Q: What does AM05 give for orthorhombic Cd1 Pb1 Se4 Sn2 (Pmmm, no. 47)?
A: The enthalpy of formation is -0.45 eV/atom.

Q: What does rVV10 give for VClBr3 (Pmn21) (at 4 GPa)?
A: The lowest Γ-point phonon frequency excluding acoustic modes (imaginary reported as negative) is 43.84 cm-1.

Q: What does HISS give for orthorhombic Ni1 O1 Zr3 (Cmcm, no. 63) (under biaxial strain of +1% in the (001) plane)?
A: The cell volume per atom is 16.1 Å³/atom.

Q: What does LDA give for alpha-titanium (P6₃/mmc, no. 194) (under +3% shear between [112̄0] and [11̄00])?
A: The DOS within ~0.2 eV of EF is 1.160 states/eV per atom, the average Fermi velocity is 2.684 10⁵ m/s, the strain energy per atom is 1.930 meV per atom and the shear component of the stress tensor is 0.935 GPa.